DFT results

Compound & Symmetry & System & Theory & Long-time d-shell moment in the paramagnet (maximum over sites) [μB] & Largest instantaneous d-shell moment m$_{inst}$ [μB] & Quasiparticle mass enhancement 1/Z \\
\hline
Ru$_{3}$Si & Fm-3m & - & PBEsol+DMFT & 0.727 & 1.682 & 1.565 \\
CoRh$_{2}$Pt & I-4m2 & on the lattice of RuRh2Pt & PBEsol+DMFT & 1.454 & 1.883 & 2.500 \\
TiNbCAs & P-6m2 & - & PBEsol+DMFT & 0.073 & 1.693 & 1.089 \\
Nb$_{2}$Si & I4/mcm & on the lattice of Mo2Si & PBEsol+DMFT & 0.078 & 1.720 & 1.086 \\
HfTi$_{2}$Ga & P4/mmm & - & PBEsol+DMFT & 0.215 & 1.653 & 1.188 \\
Sc$_{4}$RhIn & P4/mmm & - & PBEsol+DMFT & 0.108 & 1.177 & 1.022 \\
MnAl$_{4}$ & Im-3m & on the lattice of MnGa4 & PBEsol+DMFT & 0.537 & 1.929 & 1.416 \\
TaZrVN$_{3}$ & P-6 & - & PBEsol+DMFT & 0.209 & 1.716 & 1.181 \\